Sc3RuRh2Ga3 in P-62m, No. 189, neutral Sc vacancy (VSc), calculated in a cell of 27 atoms | DFT (PBEsol) | density of states N(E) averaged over approximately EF ± 0.4 eV: 0.672 states/eV per atom
MoSSe in Pnnm, No. 58, two-dimensional structure, 3 layers thick | r2SCAN+D3(BJ) | ionisation energy: 5.3 eV
ordered LaGa0.5Al3.5 in P4mm, No. 99, Ce substitutional on La (CeLa) (next to 12 Al and 4 Ga), 1-in-8 replacement | DFT (PBEsol) (remark: doubtful) | density of states N(E) averaged over approximately EF ± 0.4 eV: 0.634 states/eV per atom | net magnetic moment of the simulation cell (spin only): 0.767 Bohr magnetons | largest single-site spin moment (m_max): 0.668 Bohr magnetons
Cd3ZnS4 in Cc, neutral H interstitial, 32-atom cell, from the pure elements | DFT (PBEsol) | formation energy E_f: 1.9 eV
Ba2PtPd in P21/m, (100) surface, 5.7 Å film | TM (remark: doubtful: it includes the strain energy of another functional's geometry) | specific surface energy: 0.5 J m-2
HgTlCl in P4/nmm, No. 129, (100) slab, film thickness 8.7 Å | hybrid DFT (HSE06) | ionisation energy: 5.4 eV
Os3Pd4 in C2/m, No. 12 | DFT (PBEsol) | density of states N(E) averaged over approximately EF ± 0.4 eV: 0.985 states/eV per atom
La5IrGa2 in Pbam, No. 55, (100) slab, film thickness 15.8 Å | DFT (r2SCAN) | vacuum work function: 2.4 eV
HfPdSi2 in Pmc21 | DFT (LDA) | density of states N(E) averaged over approximately EF ± 0.2 eV: 0.498 states/eV per atom
ordered Cd0.75Hg0.25S0.75Se0.25 in Amm2, No. 38, neutral Cd antisite on the Hg site (CdHg), relative to the pure elements, supercell of 32 atoms | SevenNet-l3i5 (machine-learned potential) | formation energy E_f: -1.0 eV
CaFeCoC2 in I-4m2, Sr substituting for Ca, 1 in 5 | WC (remark: doubtful: it includes the strain energy of another functional's geometry) | ΔE_sub: 0.2 eV
Sc6MnAs2 in P-62m, No. 189 | hybrid DFT (HSE06) | density of states N(E) averaged over approximately EF ± 0.4 eV: 0.535 states/eV per atom
La2Rh2In in P4/mbm, No. 127, Y substitutional on La (YLa), 1-in-12 replacement | hybrid DFT (HSE06) | density of states N(E) averaged over approximately EF ± 0.4 eV: 0.494 states/eV per atom
Ga4Al2AsSb5 in P3m1, Bi substituting for Sb (site 3 of 5), 1 in 20 | DFT (r2SCAN) | ΔE_sub: 0.6 eV
RuPtNi2Al4 in P4/mmm, No. 123, Ag substitutional on Pt (AgPt), 1-in-4 replacement | DFT (PBEsol) | ΔE_sub: 2.2 eV
MnFe5Ni4 in P4mm, No. 99 | MEAM (force field) | bulk modulus: 173 GPa
Ba2RuO2Se2 in C2/m, No. 12, (010) slab, film thickness 6.0 Å | r2SCAN+D3(BJ)-ATM (remark: doubtful: it includes the strain energy of another functional's geometry) | specific surface energy: 0.8 J m-2
Ba2TiRuO6 in P4/mmm, No. 123, neutral O vacancy (VO) (next to 2 Ru), calculated in a cell of 40 atoms | r2SCAN+D3(BJ)-ATM | density of states N(E) averaged over approximately EF ± 0.4 eV: 0.241 states/eV per atom | spin polarisation of the electronic states near the Fermi level: -4.03 % | net magnetic moment of the simulation cell (spin only): 5.62 Bohr magnetons | largest single-site spin moment (m_max): 1.308 Bohr magnetons
HfNAt, P substitutional on N (PN) in a sheet, 1-in-8 replacement | SOGGA (remark: doubtful) | ionisation energy: 4.9 eV
6R-TaS2, Cu substitutional on Ta (CuTa) (site 1 of 2), 1-in-8 replacement | rVV10 | density of states N(E) averaged over approximately EF ± 0.4 eV: 0.534 states/eV per atom
Nb5B2As in Fmmm, No. 69, neutral B vacancy (VB), relative to the pure elements, supercell of 32 atoms | DFT (r2SCAN) | formation energy E_f: 3.4 eV
tetragonal Pt2Si, Mn substitutional on Si (MnSi), 1-in-8 replacement | r2SCAN-L | spin polarisation of the electronic states near the Fermi level: -0.20 % | net magnetic moment of the simulation cell (spin only): 4.655 Bohr magnetons | largest single-site spin moment (m_max): 3.858 Bohr magnetons
ordered Y3Sc0.5Al0.5N4 in P2/m, No. 10, neutral N vacancy (VN) (site 4 of 4), relative to the pure elements, supercell of 32 atoms | hybrid DFT (HSE06) (remark: doubtful: it includes the strain energy of another functional's geometry) | formation energy E_f: 3.7 eV
Ti2Te3 in R-3, P substituting for Te, 1 in 18 | PET-OMAD-S (machine-learned potential) | ΔE_sub: 0.0 eV